Simulation summary

formula  space group  case  measured  theory  result
Cs3AuSi4  Pmmn  temperature: 300  -  DFT-r2SCAN  lattice thermal conductivity along c at 300 K by the Boltzmann equation in r2SCAN 0.72 W/(m K)
BaPb2Si3O9  C2/c  -  -  DFT-r2SCAN  energy of formation -2.62 eV/atom
YBO3  R-3c  -  -  a learned potential, quasi-harmonic to first order, on a structure that the potential relaxed and DFT didn't  thermal expansion along c at 300 K by a learned potential 10.8 10⁻⁶/K
magnesium beryllium sulfide (MgBe4S5)  I-4  temperature: 300  -  Boltzmann equation in r²SCAN+rVV10  mean lattice thermal conductivity at 300 K by the Boltzmann equation in r2SCAN 34.74 W/(m K); lattice thermal conductivity in r2SCAN with dispersion forces at 300 K in the worst direction 33.9 W/(m K); ratio of the best direction's lattice thermal conductivity to the worst's at 300 K by the Boltzmann equation in r2SCAN 1.04; mean width of the phonons, as a share of their frequency, at 300 K by the Boltzmann equation in r2SCAN 0.52 %; share of the lattice thermal conductivity that is tunnelling between modes at 300 K by the Boltzmann equation in r2SCAN 0.58 %
TiTeSe2O8  Ibca  -  -  HSE06, on the structure from r²SCAN+rVV10, of the electrons alone, at long wavelengths  birefringence in HSE06 0.060; refractive index in HSE06 2.159
hafnium tin sulfide (Hf3Sn5S12)  R-3m  -  -  r²SCAN+rVV10  bulk modulus 41 GPa
magnesium molybdenum nitride (MgMoN2)  P63/mmc  -  -  DFT-HSE06  calculated least direct gap 2.44 eV; density 6.48 g/cm³; energy above competing phases -234 meV/atom
InGa12AlN14  R3  -  -  perturbation theory (r²SCAN)  electronic permittivity, as AMSET was given it 5.5
PbGeAsO6  P312  -  -  r²SCAN+rVV10  net moment 0.00 μB/atom
InGeSe3  R-3  -  -  r²SCAN+rVV10  shear modulus 18 GPa; Young's modulus 46 GPa
Ti6OsSi  Pm-3  -  -  DFT-r2SCAN  shear modulus 42 GPa; Young's modulus 114 GPa
barium niobium oxide (BaNb4O6)  P4/mmm  -  -  DFT-r2SCAN  spin polarisation of the current, negative for the minority spin 0.00 %; lowest plasma frequency of any direction 2.89 eV; highest plasma frequency of any direction 3.37 eV; resistivity times mean free path 24.6 10⁻¹⁶ Ω m²; resistivity times mean free path, along the best axis 23.8 10⁻¹⁶ Ω m²; resistivity times mean free path, along the worst axis 26.3 10⁻¹⁶ Ω m²
Cs2Te2S  Cc  -  -  DD-RSH-CAM with spin-orbit coupling  calculated band gap 1.86 eV
WTeI  F-43m  -  -  DFT-HSE06  calculated band gap 1.63 eV
gallium phosphide (GaP)  Pnnm  -  GaP (phase not stated): band gap = 2.34 eV (0 K value listed with Varshni parameters)  DFT-HSE06  calculated band gap 2.15 eV
barium tantalum oxide (Ba2TaO4)  Pnma  -  -  DFT-r2SCAN  volume 19.4 Å³/atom
layered α-LiAlO2  -  -  -  r²SCAN+rVV10  calculated band gap 7.49 eV
nickel palladium silicide (NiPd3Si4)  P21/m  -  -  DFT-r2SCAN  bulk modulus 167 GPa
ZnNi2SeO6  Cm  -  -  r²SCAN+U  net moment 0.00 μB/atom
potassium vanadium oxide (KVO3)  Pbcm  -  -  r²SCAN+rVV10  net moment 0.00 μB/atom
magnesium cadmium manganese oxide (Mg14CdMnO16)  P4/mmm  -  -  harmonic phonons (r²SCAN+U, with PBEsol+U's Born charges)  lowest optical phonon at Γ (negative if imaginary) by r2SCAN+U 124 cm⁻¹; mean phonon frequency by r2SCAN+U 372 cm⁻¹; zero-point energy by r2SCAN+U 69.1 meV per atom; top of the phonon spectrum by r2SCAN+U 709 cm⁻¹
Tl3MoBrF5  Cm  -  -  r²SCAN+U  shear modulus 6 GPa; Young's modulus 18 GPa
BiWO4F  P21/c  -  -  r²SCAN+rVV10  shear modulus 30 GPa; Young's modulus 79 GPa
cubic Laves phase UOs2  -  -  -  r²SCAN, from the Fermi surface  mean plasma frequency 2.68 eV